Calculated properties

NbMoS₄ [#164], arsenic on the sulfur site (site 4 of 4), 12.5% As-doped / r2SCAN meta-GGA (remark: doubtful) / mean density of states in a window of roughly ±0.4 eV centred on E_F: 0.566 states/eV per atom
IrPt₂PdSi₄ [#6], neutral palladium vacancy, +2% biaxial strain in the (001) plane of the ordered structure, 32-atom supercell / DFT (PBE) / mean density of states in a window of roughly ±0.4 eV centred on E_F: 0.258 states/eV per atom
YS [#71] / DFT (PBEsol) / mean density of states in a window of roughly ±0.4 eV centred on E_F: 0.446 states/eV per atom
TiAl₃ [#12], manganese on the titanium site, site fraction 1/6 / PW91 / mean density of states in a window of roughly ±0.4 eV centred on E_F: 0.596 states/eV per atom / spin polarisation near the Fermi level: -0.58 % / total spin moment m_s of the cell: 1.935 Bohr magnetons / highest spin moment of any atom: 2.474 Bohr magnetons
Ag3In4 [Amm2], Cd substituting for In (11-fold site), 6.25% Cd / DFT (PBEsol) / mean density of states in a window of roughly ±0.4 eV centred on E_F: 0.330 states/eV per atom
CoNi₃Si₄ [#146], aluminum on the silicon site (next to 1 Co, 6 Ni and 6 Si), 25% Al-doped / DFT (PBEsol) (remark: doubtful: the average over energy may be far from the value at the Fermi level itself, and can even change the other way) / mean density of states in a window of roughly ±0.4 eV centred on E_F: 0.339 states/eV per atom
HfSnS₂Se₂, chlorine on the sulfur site in a sheet, 8.33% Cl-doped / r2SCAN meta-GGA / mean density of states in a window of roughly ±0.4 eV centred on E_F: 0.074 states/eV per atom
Mn2AlB2 MAB phase [Cmmm], Br substituting for B, 1 in 10 / DFT (PBE) / mean density of states in a window of roughly ±0.4 eV centred on E_F: 0.684 states/eV per atom / spin polarisation near the Fermi level: -2.55 % / total spin moment m_s of the cell: 3.998 Bohr magnetons / highest spin moment of any atom: 0.572 Bohr magnetons
Pd₅CdAs [#123] / DFT (PBEsol) / mean density of states in a window of roughly ±0.4 eV centred on E_F: 0.377 states/eV per atom
PdSe₂ [#205] / r2SCAN meta-GGA / mean density of states in a window of roughly ±0.4 eV centred on E_F: 0.544 states/eV per atom
BeTa₂ [#140], neutral beryllium vacancy, 24 atoms per supercell / DFT (PBE) / mean density of states in a window of roughly ±0.4 eV centred on E_F: 0.785 states/eV per atom
MgCd [P3m1], Li substituting for Mg (site 2 of 3), 16.7% Li / DFT-LDA / mean density of states in a window of roughly ±0.4 eV centred on E_F: 0.344 states/eV per atom
Y₃Sc₂InP₆ [#156], neutral yttrium vacancy (site 3 of 3), 48 atoms per supercell / r2SCAN+D3(BJ)-ATM / mean density of states in a window of roughly ±0.4 eV centred on E_F: 0.260 states/eV per atom
ordered Sn₀.₅Ge₀.₅ [#164], neutral tin vacancy (next to 4 Ge), 32 atoms per supercell / SCAN / mean density of states in a window of roughly ±0.4 eV centred on E_F: 0.175 states/eV per atom
Li5Mg [P-62m] / r2SCAN meta-GGA / mean density of states in a window of roughly ±0.4 eV centred on E_F: 0.410 states/eV per atom
Ti₄C₃N [#166], neutral nitrogen vacancy, 32 atoms per supercell / DFT (PBE) / mean density of states in a window of roughly ±0.4 eV centred on E_F: 0.239 states/eV per atom
ordered Ge₀.₄Sn₀.₆ [#12], neutral tin vacancy (next to 4 Sn), 30 atoms per supercell / r2SCAN meta-GGA / mean density of states in a window of roughly ±0.4 eV centred on E_F: 0.231 states/eV per atom
NbSnS₄ [#164], gallium on the tin site, site fraction 1/4 / PBE+D3(BJ) / mean density of states in a window of roughly ±0.4 eV centred on E_F: 0.438 states/eV per atom
L10 NiCu / DFT (PBE) (remark: doubtful) / mean density of states in a window of roughly ±0.4 eV centred on E_F: 1.099 states/eV per atom
ZrWS2 [Pmm2], Se substituting for S (next to 4 W and 2 Zr), 25% Se / DFT (PBE) / mean density of states in a window of roughly ±0.4 eV centred on E_F: 0.607 states/eV per atom
Sn2Si5 [R3m], Sb substituting for Sn (site 1 of 4), 1 in 12 / rVV10 / mean density of states in a window of roughly ±0.4 eV centred on E_F: 0.177 states/eV per atom
LaAl₆ [#125], barium on the lanthanum site, site fraction 1/4 / r2SCAN+D4 / mean density of states in a window of roughly ±0.4 eV centred on E_F: 0.273 states/eV per atom
NiAl [#65], (110) biaxial strain, ε_∥ = -2% / DFT (PBE) / mean density of states in a window of roughly ±0.4 eV centred on E_F: 0.426 states/eV per atom
alpha-MoB₂ [#191], carbon on the boron site, site fraction 1/16 / r2SCAN meta-GGA / mean density of states in a window of roughly ±0.4 eV centred on E_F: 0.443 states/eV per atom
In₂Ga₄PSb₅ [#6] / DFT (PBEsol) / mean density of states in a window of roughly ±0.4 eV centred on E_F: 0.076 states/eV per atom
NbMoS2Se2 [P3m1], As substituting for S (next to 3 Mo), under -0.8% of biaxial strain in the (0001) plane, 1 in 8 / DFT-LDA (remark: doubtful) / mean density of states in a window of roughly ±0.4 eV centred on E_F: 0.509 states/eV per atom
HfTiSi2 [Pmn21], Al substituting for Si (next to 3 Hf, 2 Si and 4 Ti), 1 in 16 / r2SCAN+SOC / mean density of states in a window of roughly ±0.4 eV centred on E_F: 0.332 states/eV per atom
InAl₂N₂As [#119], iron on the indium site, site fraction 1/5 / DFT-LDA / mean density of states in a window of roughly ±0.4 eV centred on E_F: 0.285 states/eV per atom / spin polarisation near the Fermi level: -36.59 % / total spin moment m_s of the cell: 3.818 Bohr magnetons / highest spin moment of any atom: 2.991 Bohr magnetons
MnAl12 [Im-3] / r2SCAN meta-GGA / mean density of states in a window of roughly ±0.4 eV centred on E_F: 0.267 states/eV per atom
AuAgHg₂ [#25], biaxially strained by -1.5% in the ordered crystal's own (001) plane / DFT (PBEsol) / mean density of states in a window of roughly ±0.4 eV centred on E_F: 0.302 states/eV per atom
ordered PtS₀.₅TeSe₀.₅ [#156], iodine on the sulfur site, site fraction 1/4 / DFT-LDA / mean density of states in a window of roughly ±0.4 eV centred on E_F: 0.357 states/eV per atom
ordered HfSSe₀.₅Te₀.₅ [#156], scandium on the hafnium site (3-fold site), 25% Sc-doped / r2SCAN+D3(BJ) (remark: doubtful: the average over energy may be far from the value at the Fermi level itself, and can even change the other way) / mean density of states in a window of roughly ±0.4 eV centred on E_F: 0.131 states/eV per atom